DFT results

At the PET-MAD-S 1.6+D3(BJ) (machine-learned potential) level, Au2 Cl3 Cs2 I3 [Fmm2] shows a formation energy from the elements of -1.18 eV atom⁻¹.